CaPd2PAs [P4mm] was studied in PBE, where its density of states within about 0.2 eV of the Fermi level equals 0.382 states/eV per atom.
Pb2NbRuO6 [P4/mmm] was studied in r2SCAN, where its density of states within about 0.2 eV of the Fermi level equals 0.213 states/eV per atom, its spin polarisation near the Fermi level equals -86.09 % and its largest spin moment on one atom equals 0.653 μB.
ZrW2N3 [Immm] (at the lattice parameters of ZrTi2N3) was studied in r2SCAN, where its density of states within about 0.2 eV of the Fermi level equals 0.519 states/eV per atom.
Within WC, hcp silver [P63/mmc] ((10-10) biaxial strain, ε = -1.2%) is found to have a density of states within about 0.2 eV of the Fermi level of 0.285 states/eV per atom and a mean Fermi velocity of 12.96 10⁵ m/s.
CoNiSi4 [R-3m] (uniaxial ε_[0001] = +1.5%, ε⊥ = 0) was studied in PBE, where its density of states within about 0.2 eV of the Fermi level equals 0.186 states/eV per atom.
Within PBE, vanadium pentoxide [Cmmm] (at the lattice parameters of Ta2O5) is found to have a density of states within about 0.2 eV of the Fermi level of 0.356 states/eV per atom.
Within PBE+D3(BJ), SnReSSe3 [P3m1] is found to have a density of states within about 0.2 eV of the Fermi level of 0.558 states/eV per atom.
Within PBE, TiPtAl2 [Fm-3m] (under 4.5 GPa pressure) is found to have a density of states within about 0.2 eV of the Fermi level of 1.457 states/eV per atom, a mean Fermi velocity of 1.827 10⁵ m/s, a largest spin moment on one atom of 0.000 μB and a spin polarisation near the Fermi level of 70.50 %.
ZrHg3 [Pm-3m] was studied in r2SCAN+rVV10, where its density of states within about 0.2 eV of the Fermi level equals 0.826 states/eV per atom and its mean Fermi velocity equals 3.986 10⁵ m/s.
1T-iridium ditelluride was studied in PBE+D3(BJ), where its density of states within about 0.2 eV of the Fermi level equals 0.569 states/eV per atom and its mean Fermi velocity equals 6.055 10⁵ m/s.
Within PBEsol, La2Mn2N3Cl3 [P-6m2] is found to have a density of states within about 0.2 eV of the Fermi level of 0.217 states/eV per atom, a spin polarisation near the Fermi level of 19.67 % and a largest spin moment on one atom of 4.170 μB.
MgBi [P-6m2] (under biaxial strain of +2% in the (0001) plane, other dimensions fixed) was studied in LDA, where its density of states within about 0.2 eV of the Fermi level equals 0.518 states/eV per atom, its mean Fermi velocity equals 9.970 10⁵ m/s, its energy relative to the unstrained cell equals 5.860 meV/atom and its mean in-plane stress, positive in tension equals 1.483 GPa.
KHgI3 [Pm-3m] was studied in PBEsol, where its density of states within about 0.2 eV of the Fermi level equals 0.242 states/eV per atom.
Within PBE, Ni4As3Bi [Pmm2] is found to have a density of states within about 0.2 eV of the Fermi level of 0.634 states/eV per atom.
Au4InGe [P-6m2] (at the lattice parameters of Cu4InGe) was studied in PBEsol, where its density of states within about 0.2 eV of the Fermi level equals 0.361 states/eV per atom.
RhNiCu [I4mm] was studied in PBE, where its density of states within about 0.2 eV of the Fermi level equals 1.276 states/eV per atom, its mean Fermi velocity equals 2.724 10⁵ m/s, its spin polarisation near the Fermi level equals -39.50 % and its largest spin moment on one atom equals 0.664 μB.
GeZnO2 [P4/nmm] was studied in LDA, where its density of states within about 0.2 eV of the Fermi level equals 0.149 states/eV per atom.
Within r2SCAN, HfZrWC [P-6m2] ([0001] axis strained uniaxially by -2%) is found to have a density of states within about 0.2 eV of the Fermi level of 0.787 states/eV per atom, an energy relative to the unstrained cell of 5.315 meV/atom and a uniaxial stress, positive in tension of -5.176 GPa.
HfTiBN [R3m] ((0001) biaxial strain, ε = +1%) was studied in PBEsol, where its density of states within about 0.2 eV of the Fermi level equals 0.226 states/eV per atom and its mean Fermi velocity equals 4.145 10⁵ m/s.
Sn2Si3 [Imm2] (on the lattice of Ge2Si3) was studied in PBEsol, where its density of states within about 0.2 eV of the Fermi level equals 0.106 states/eV per atom.
CuSn4 [Ccce] ((010) biaxial strain, ε = -3%) was studied in PBEsol (remark: doubtful), where its density of states within about 0.2 eV of the Fermi level equals 0.419 states/eV per atom and its energy relative to the unstrained cell equals 21.12 meV/atom.
α-gold monoselenide [C2/m] (relaxed from C2/m polymorph 2) was studied in PBE+D4, where its density of states within about 0.2 eV of the Fermi level equals 0.181 states/eV per atom and its energy relative to the C2/m (form 1) structure equals 14.45 meV/atom.
Within LDA, ordered InAlSb0.5As2.5 [R3m] (at the lattice parameters of In2GaAl2As5) is found to have a density of states within about 0.2 eV of the Fermi level of 0.288 states/eV per atom.
Within PBE, ordered InGa0.5Al0.5Se3 [R3] ([0001] axis strained uniaxially by +1%) (remark: doubtful) is found to have a density of states within about 0.2 eV of the Fermi level of 0.019 states/eV per atom.